First-principles data

Within rev-vdW-DF2, atomic B on the Si/Ti-terminated TiSi(210) surface (axes b < c < a, 1.0 B atoms/nm², most stable site) is found to have a lowest of the three vibrational frequencies of B (host atoms fixed) of 442 cm-1, a wavenumber ν̃ of the second highest of three localised boron vibrations in a static lattice of 523 cm-1 and a frequency ν of the stiffest of the three localized B modes with the host held fixed of 559 cm-1.

Fe on Ge's site in rutile GeO2 in P42/mnm (charge 0, spin 1, about D2h symmetry, nucleus: O with 3 Ge at 1.88 to 1.91 Å, 3.93 Å from the atom with the most spin, mean of 8 alike) was studied in HSE06 hybrid DFT, where its isotropic hyperfine interaction with the oxygen-17 nucleus equals -0.44 MHz, its ¹⁷O anisotropic HFCC A_aniso (A∥ = A_iso + 2A_aniso) equals -0.31 MHz, its ¹⁷O quadrupole coupling constant equals 8.02 MHz, its η_EFG equals 0.09, its site spin magnetisation (Voronoi-cell integration) equals 0.002 electrons and its p-orbital spin population in the atom's PAW sphere equals 0.001 electrons.

An osmium substitutional on cadmium (Os_Cd) in cubic cadmium(II) telluride (total magnetic moment 2 μB for q = 0 and 3 μB for q = -1) was studied in r2SCAN meta-GGA (remark: the spin is unsure; such energies were too low in their lab check), where its Franck-Condon photoionization energy for electron release from charge -1 equals 0.22 eV and its Eem for hole capture at q = -1 (vertical, if radiative) equals 0.95 eV.

Within RPBE-D3//r²SCAN+rVV10, acetic acid adsorbed on GaN(10-10), with one NH2 on each top Ga and one H on each top N (coverage 1.01 per nm², reacted: split into C2H3O2 (unbound) and H (on N), 1 O-H bond opened) (remark: not checked against measurements; other products may be lower) is found to have a ΔE_ads, reactive, from the gas phase (exothermic < 0) of -1.16 eV.

Within HSE06 hybrid DFT, interstitial Pd in γ-InSe in R3m (remark: a lower state may be missing; this method missed its lab check) is found to have a highest stable charge state of 1 e and a lower end of the stable charge-state range of 0.00 e.

a free-standing (-111) film of 6 cation layers cut from monoclinic (P21/c) Hf0.5Zr0.5O2 (Hf and Zr in alternate planes, bare, doped with 1 Ba for Hf and 1 O vacancy per 44 Å² cell, dopants in the middle layers) was studied in r²SCAN+rVV10 (remark: not checked against measurements), where its mean effective co-ordination number of barium equals 6.8, its average Ba–ligand distance in the first coordination shell equals 2.591 Å, its average atoms-in-molecules (AIM) charge on barium equals 1.55 e, its minimum distance between Ba and the oxygen vacancy equals 1.39 Å and its mean bond-vector change far from the dopant atoms equals 0.03 Å.

An O atom (bonded to 1 Ga and 3 Zn; 3.75 Å from the defect) at an O vacancy holding one H (charge -1; as H on metal; the missing O was bonded to 1 Ga and 3 Zn; nearest metals Zn at 1.8 Å, Zn at 1.9 Å, Ga at 2.3 Å, Zn at 2.4 Å and Zn at 3.3 Å) in amorphous GaZnO_x (Ga/Zn = 1/2) was studied in HSE06 on r²SCAN geometries (remark: such values missed their lab check; a learned potential made the glass; metals trap two of the electrons, and in HSE06 such forms are almost never as stable as charge +1; includes a lasting rearrangement of the glass), where its ¹⁷O quadrupolar coupling constant C_Q equals 2.81 MHz.

Si–H oxidation in Si(SiH3)3–H (Si model cluster) by HO2⁻(aq) (1 extra explicit H2O, 1 M etchant, multistep oxidation) was studied in ωB97M-V/C-PCM//B3LYP-D4 (remark: this method missed its lab check; the change with temperature is unreliable; probably too high, as this functional overestimates saddles with a long O-O bond; with so few waters the barrier may be far off), where its log10 k (Eyring, per bond, k in s⁻¹, 80 °C, 1 M etchant) equals 1.3.

the reaction (Cp)* → cyclo[CCHCHCHCH]* + H* on Pt(111) was studied in harmonic transition-state theory on optB88-vdW//rev-vdW-DF2 (remark: the same calculation in rev-vdW-DF2 missed its lab check on barriers), where its log₁₀ of the forward rate constant kf (s⁻¹) at 200 °C equals -0.5, its log₁₀ of the forward rate constant kf (s⁻¹) at 300 °C equals 2.0, its log₁₀ of the forward rate constant kf (s⁻¹) at 400 °C equals 3.7 and its log10 of the reverse reaction rate per site in s⁻¹ at unit coverages and 300 °C equals 8.1.

An O atom (bonded to 3 In; 2.68 Å from the defect) at an O vacancy holding one H (charge +1; as H on metal; the missing O was bonded to 4 In; nearest metals In at 2.3 Å, In at 2.4 Å, In at 2.5 Å, In at 2.6 Å and In at 3.5 Å) in amorphous In2O3 was studied in LAK on r²SCAN geometries (remark: such values missed their lab check; a learned potential made the glass), where its ¹⁷O quadrupolar coupling constant C_Q equals 3.81 MHz.

Within optB88-vdW//rev-vdW-DF2, the reaction AlH3(N(CH3)3)* → AlH2(N(CH3)3)* + H* on Al/Rh-terminated RhAl(110) precovered with 15.8 Al per nm² (1.01 nm² of surface per periodic cell) (remark: the same calculation in rev-vdW-DF2 missed its lab check on clean surfaces' barriers; the barrier may be too high, as the path starts above the reactants' lowest state; the surface itself rearranges) is found to have a transition-state energy referenced to the vapor-phase reactant of -0.80 eV and a transition-state destabilisation relative to the clean surface, both energies referenced to the gas (positive = less stable) of 2.15 eV.

Within DD-PBE0 on HSE06 geometries, the strontium-strontium pair (Sr_Hf–Sr_Hf) in HfZrO4 (hafnium zirconate) in Pc (polar orthorhombic phase, Hf and Zr in alternate (001) planes, charge -1, spin 1/2, about C1 symmetry, nucleus: Hf with 7 O at 2.04 to 2.28 Å, 3.11 Å from the atom with the most spin) (remark: this charge is never the stable one) is found to have a site spin magnetisation (Voronoi-cell integration) of -0.004 electrons.

Within r2SCAN meta-GGA, a Ga atom (bonded to 4 O; 3.09 Å from the defect) at an O vacancy (charge +2; the missing O was bonded to 3 Ga; nearest metals Ga at 2.2 Å, Ga at 2.4 Å, Ga at 2.5 Å, Ga at 2.5 Å and Ga at 2.8 Å) in amorphous GaZnO_x (Ga/Zn = 5/1) (remark: such values missed their lab check; a learned potential made the glass; includes a lasting rearrangement of the glass) is found to have a ⁷¹Ga C_Q of 13.9 MHz and a quadrupolar asymmetry of 0.53.

The reaction O-H* + MoF6 → O-MoF5* + HF (first ligand exchange) on monoclinic HfO2(-111) with hydroxyl coverages of 2.3 OH/nm² (terminal) and 2.3 OH/nm² (bridging) (cell cross-section 1.31 nm² parallel to the surface) was studied in ωB97M-V//r²SCAN+rVV10 (remark: not checked against measurements; a surface atom is also pulled from its site; other bonds change too), where its ΔE_rxn from the separated reactants to the separated products equals -3.03 eV.

acetic acid adsorbed on bare monoclinic ZrO2(001) (molecular adsorption, coverage 0.93 nm⁻²) was studied in r²SCAN+rVV10 (remark: the surface is metastable, as it has a lower form; a bond of the surface opens), where its net atoms-in-molecules (Bader) charge on the adsorbate equals -0.11 e and its adsorption-induced change in vacuum level, ΔE_vac equals -0.24 eV.

Within RPBE, N diffusion along the Σ5 (310)[001] symmetric tilt grain boundary in bcc Ta (remark: the same calculation in r2SCAN missed its lab check) is found to have a relative stability of substitutional N (energy above the lowest-energy N state there) of 1.06 eV and a ΔE(N_i) relative to the most stable N state there of 0.00 eV.